Task: estimate the HSE06 result for Tl$_{2}$CdSnTe$_{3}$Se (Cm, monoclinic).
Answer: calculated band gap 0.00 eV